Simulation summary

- Mg3Zn4O7 (Cm), Cm order with 52% unlike pairs: PBE0@PBE calculated band-gap energy 4.2 eV
- AlIn$_{2}$GaO$_{6}$ (R3), on the lattice of ScIn2GaO6: vdW-DF-cx calculated band-gap energy 1.3 eV